Simulation summary

amorphous Ta2O5 surface with an OH density of 4.7 nm⁻², (ethylcyclopentadienyl)(pyrrolyl)ruthenium adsorbed, 1.27 nm² cell, gas at 10 Pa
functional: transition-state theory on rev-vdW-DF2//r2SCAN+rVV10
remark: not checked against measurements; one patch of a glass that a learned potential made; the slab has a lower form
log10(equilibrium coverage) of the molecularly adsorbed species at 250 °C, as a fraction of sites and with reactions neglected: 0.0

amorphous Al2O3 surface with an OH density of 7.2 nm⁻², H2 adsorbed on a full inhibitor layer of chlorotrimethylsilane (bound by SiMe3Cl + H* → SiC3H9* + HCl; 2.7 per nm²), 1.11 nm² cell, gas at 10 Pa
functional: transition-state theory on rev-vdW-DF2//r2SCAN+rVV10
remark: r2SCAN+rVV10 missed its lab check on layers' densities and losses; one patch of a glass that a learned potential made; the slab has a lower form
log10(equilibrium coverage) of the molecularly adsorbed species at 250 °C, as a fraction of sites and with reactions neglected: -8.9

amorphous SiO2 surface with an OH density of 4.1 nm⁻², tricarbonyl(trimethylenemethane)ruthenium adsorbed on a full inhibitor layer of (3-aminopropyl)triethoxysilane (bound by APTES + H* → SiC7H18NO2* + C2H6O; 1.4 per nm²), 1.45 nm² cell, gas at 10 Pa
functional: transition-state theory on optB88-vdW//r2SCAN+rVV10
remark: not checked against measurements; one patch of a glass that a learned potential made; the slab has a lower form; with estimated vibrations
log10(equilibrium coverage) of the molecularly adsorbed species at 250 °C, as a fraction of sites and with reactions neglected: -6.5

Si(100)-(2×1), with one H on each dimer atom, carrying the product of MoO2Br2 → MoOBr2(H)* + O* (with what it took from the surface in brackets), H2 adsorbed, 1.18 nm² cell, gas at 10 Pa
functional: transition-state theory on optB88-vdW//r2SCAN+rVV10
remark: not checked against measurements
log10(equilibrium coverage) of the molecularly adsorbed species at 250 °C, as a fraction of sites and with reactions neglected: -7.0

bare Mo(110), Mo(CO)6 adsorbed on a full inhibitor layer of pyridine (bound by pyridine → C5H4N* + ½ H2; 4.6 per nm²), 1.54 nm² cell, gas at 10 Pa
functional: transition-state theory on optB88-vdW//r2SCAN+rVV10
remark: not checked against measurements; with estimated vibrations
log10(equilibrium coverage) of the molecularly adsorbed species at 250 °C, as a fraction of sites and with reactions neglected: -7.9

pristine Ru(0001), acetone adsorbed, 1.01 nm² cell, gas at 10 Pa
functional: transition-state theory on rev-vdW-DF2//r2SCAN+rVV10
remark: this method missed its lab check on desorption
log10(equilibrium coverage) of the molecularly adsorbed species at 250 °C, as a fraction of sites and with reactions neglected: -4.3

amorphous HfO2 surface with an OH density of 6.7 nm⁻², methoxo(methyl)bis(methylcyclopentadienyl)hafnium adsorbed on a full inhibitor layer of acetylacetone (enol) (bound by Hacac + OH* → C5H7O2* + H2O; 3.3 per nm²), less one molecule per cell,, 1.19 nm² cell, gas at 10 Pa
functional: transition-state theory on rev-vdW-DF2//r2SCAN+rVV10
remark: not checked against measurements; one patch of a glass that a learned potential made; with estimated vibrations
log10(equilibrium coverage) of the molecularly adsorbed species at 250 °C, as a fraction of sites and with reactions neglected: -8.5

bare TiN(100), tricarbonyl(2,3-dimethylbutadiene)ruthenium adsorbed on a full inhibitor layer of acetic acid (bound by AcOH → C2H3O2* + ½ H2; 5.6 per nm²), 1.78 nm² cell, gas at 10 Pa
functional: transition-state theory on rev-vdW-DF2//r2SCAN+rVV10
remark: not checked against measurements; its electronic state is in doubt; with estimated vibrations
log10(equilibrium coverage) of the molecularly adsorbed species at 250 °C, as a fraction of sites and with reactions neglected: -12.5

hydroxylated monoclinic ZrO2(-111) with 4.5 bridging OH nm⁻², bis(ethylcyclopentadienyl)ruthenium adsorbed on a full inhibitor layer of butanethiol (bound by BuSH + OH* → C4H9S* + H2O; 3.0 per nm²), less one molecule per cell,, 1.33 nm² cell, gas at 10 Pa
functional: transition-state theory on ωB97M-V//r2SCAN+rVV10
remark: not checked against measurements; with estimated vibrations
log10(equilibrium coverage) of the molecularly adsorbed species at 250 °C, as a fraction of sites and with reactions neglected: -3.2

pristine W(110), HfCl4 adsorbed on a full inhibitor layer of 1,3-diisopropylimidazol-2-ylidene (bound by IiPr → C9H15N2* + ½ H2; 1.3 per nm²), 1.48 nm² cell, gas at 10 Pa
functional: transition-state theory on rev-vdW-DF2//r2SCAN+rVV10
remark: not checked against measurements; with estimated vibrations
log10(equilibrium coverage) of the molecularly adsorbed species at 250 °C, as a fraction of sites and with reactions neglected: 0.0

amorphous Si3N4 with 4.3×10¹⁴ cm⁻² NH2 and 4.3×10¹⁴ cm⁻² NH, H2O adsorbed on a full inhibitor layer of HCOOH (bound by HCOOH + NH2* → CHO2* + NH3; 4.3 per nm²), 1.16 nm² cell, gas at 10 Pa
functional: transition-state theory on r2SCAN+rVV10
remark: this method missed its lab check on layers' densities and losses; one patch of a glass that a learned potential made; the slab has a lower form
log10(equilibrium coverage) of the molecularly adsorbed species at 250 °C, as a fraction of sites and with reactions neglected: -6.4

pristine Cu(111), tetrakis(ethylmethylamido)hafnium adsorbed on a full inhibitor layer of butanethiol (bound by BuSH → C4H9S* + ½ H2; 6.1 per nm²), less one molecule per cell,, 1.48 nm² cell, gas at 10 Pa
functional: transition-state theory on r2SCAN+rVV10
remark: not checked against measurements; with estimated vibrations
log10(equilibrium coverage) of the molecularly adsorbed species at 250 °C, as a fraction of sites and with reactions neglected: -10.9

pristine Pt(111), tetrakis(dimethylamido)hafnium adsorbed on a full inhibitor layer of butanethiol (bound by BuSH → C4H9S* + ½ H2; 5.4 per nm²), less one molecule per cell,, 1.67 nm² cell, gas at 10 Pa
functional: transition-state theory on r2SCAN+rVV10
remark: not checked against measurements; with estimated vibrations
log10(equilibrium coverage) of the molecularly adsorbed species at 250 °C, as a fraction of sites and with reactions neglected: -8.8

Cl/Si0.5Ge0.5(100)-(2×1) (two Cl per dimer, one on each atom), PCl3 adsorbed, 1.22 nm² cell, gas at 10 Pa
functional: transition-state theory on ωB97M-V//r2SCAN+rVV10
remark: not checked against measurements; one random arrangement of the alloy
log10(equilibrium coverage) of the molecularly adsorbed species at 250 °C, as a fraction of sites and with reactions neglected: -9.3